GaAl₆As₇ [#160]
functional: r2SCAN meta-GGA
E_form: -0.61 eV atom⁻¹

NbZn [#11]
functional: optB88-vdW
remark: doubtful: it includes the strain energy of another functional's geometry
E_form: -0.03 eV atom⁻¹

YFeB₂O₆ [#148]
functional: r2SCAN meta-GGA
remark: not the ground state
E_form: -2.73 eV atom⁻¹

AgAuSn [I4mm]
functional: OFR2
E_form: -0.03 eV atom⁻¹

CdHg₄Se₅ [#82]
functional: MACE-MPA-0 (machine-learned potential)
E_form: -0.30 eV atom⁻¹

ZrNbAs₂ [#186]
functional: r2SCAN meta-GGA
E_form: -0.93 eV atom⁻¹

W4GaGeC2 [P-6m2]
functional: DFT-LDA
remark: doubtful: it includes the strain energy of another functional's geometry
E_form: 0.05 eV atom⁻¹

HfTi₃ [#63]
functional: DFT (PBEsol)
E_form: 0.03 eV atom⁻¹

KAg₄NBr₂ [#166]
functional: r2SCAN+SOC
remark: doubtful: it includes the strain energy of another functional's geometry
E_form: -0.13 eV atom⁻¹

Sr₂Mo₄Si₃GeC₂ [#107]
functional: BEEF-vdW
E_form: -0.27 eV atom⁻¹

LiKO [R3m]
functional: MACE-MPA-0 (machine-learned potential)
E_form: -1.39 eV atom⁻¹

SiGe₃S₄Se₄ [#1]
functional: HSE06+D3(BJ)
E_form: -0.46 eV atom⁻¹